First-principles data

According to PBEsol, the band of the bend of OH bonded to Al (mixed with the symmetric Al-O stretch of OH bonded to Al; skeletal bend at Al bonded to four O; the higher in wavenumber of 2 such; one mode per cell) at the reacting site before the step Al-O-H* + HfCl4 → Al-O-HfCl3* + HCl (earlier: AlMe3 monomer binds at O-H and loses Me as CH4, then H2O replaces the grafted group's Me with OH, releasing CH4 (twice)) on α-cristobalite SiO$_2$(101) slab bearing 4.9 single silanols (≡Si-OH) per square nanometer of surface (lateral cell size 1.6 nm²) (remark: not checked against measurements; less sure, as it couples to atoms that were held) has a per-cell infrared absorption intensity for light polarized normal to the surface of 3.6 km/mol.

At the r2SCAN+rVV10 level, the band of the O-H stretch of hydrogen-bonded OH bonded to Si (one mode per cell) at the reacting site before the step O-H* + O-MoO2Cl* → (O)2MoO2* + HCl (earlier: MoO2Cl2 binds at O-H and loses Cl as HCl) on Si(100)-(2×1):H,OH (one of each per dimer, OH at the same end of every dimer in a row) (lateral cell size 1.2 nm²) (remark: not checked against measurements) shows a per-cell infrared absorption intensity for light polarized normal to the surface of 75 km/mol.